Computed values

isolated Pt adatom on clean wurtzite ZnO(101̄0)
functional: r2SCAN+rVV10
remark: the adatom is metastable, as it's lower once it enters or rearranges the surface
shortest distance to an O atom at the most stable adsorption site: 1.94 Å
vertical adatom height in the most favourable adsorption site, referenced to the clean surface's outermost atom: 1.50 Å
Bader charge in the most favourable adsorption site: -0.06 e
magnitude of the adatom's Hirshfeld magnetic moment (spin only) at the lowest-energy site: 0.00 μ_B